Computed values

BaI3K (space group Pnma) was studied in PET-OMat-S+D3(BJ) (machine-learned potential) (remark: without LO-TO splitting), where its highest-frequency Γ mode without LO–TO splitting equals 125 cm⁻¹.